* HgMg3Te4 [Cm, #8]: HSE06 computed energy gap 1.50 eV
* Zr3SiO8 [I-42m, #121], F incorporated on the O sublattice (FO) (4-fold site), sublattice concentration 1/32: r2SCAN net μ_spin per cell 1 μB, maximum atom-resolved spin moment 0.376 μB
* Ag2ClBr [Fmm2], (010) surface, 11.8 Å film: HSEsol ionisation energy 7.02 eV
* Ge5Si9C2 [Pm, #6]: SOGGA11 computed HOMO-LUMO gap 0.000 eV
* NbNiAl2 [P4/mmm, #123]: r2SCAN-L electronic DOS in a window of about ±0.2 eV centered on the Fermi energy 0.439 states/eV per atom, average Fermi velocity 4.328 10⁵ m/s
* Na2ScSbSeS3 [Pm, #6]: DD-r2SCANH computed energy gap 2.20 eV
* SrAu5Zn(100) [I-4m2, #119], 10.7-Å-thick slab: HSE06 computed energy gap 0.00 eV
* SrMgAl4(10-10) [P6/mmm, #191], 16.1-Å-thick slab: r2SCAN WF 4.08 eV
* Ca3IrAl3Si2 [P-62m], (10-10) surface, 17.8 Å film: r2SCAN+rVV10 γ_surf 1.25 J m-2
* MnRu3(100) [Pmmn, #59], 8.3-Å-thick slab: PBEsol electronic DOS in a window of about ±0.2 eV centered on the Fermi energy 1.137 states/eV per atom, spin polarization near EF -4.37 %, maximum atom-resolved spin moment 2.602 μB
* In4AlN3P2(11-20) [R3m, #160], 7.3-Å-thick slab: PET-OMat-S (machine-learned potential) γ_surf 0.35 J m-2
* Al6PAs5 [R3, #146]: r2SCAN (remark: doubtful) conduction-band effective mass 0.31 m₀
* pyrite-type MgO2, Te incorporated on the Mg sublattice (TeMg), sublattice concentration 1/16: r2SCAN net μ_spin per cell 2 μB, maximum atom-resolved spin moment 0.185 μB
* BaIrGa6 [P4/mmm, #123], neutral Ga monovacancy (VGa) (next to 5 Ga), 32-site supercell, all Δμ = 0 relative to the elemental phases: PET-MAD-S 1.6 (machine-learned potential) formation enthalpy 0.95 eV
* FeTa2O6 [C2/m, #12]: PBEsol Debye temperature from elastic wave velocities 374.6 K
* ZnSeF(100) [C2, #5], 17.0-Å-thick slab: r2SCAN EA 4.71 eV